Computed values

## In3SnO6 [P-1]
r2SCAN+rVV10 results
crystal density: 6.98 g/cc
E_hull (compound itself excluded from the hull): 81 meV/atom
cohesive energy (E_coh): 4.64 eV atom⁻¹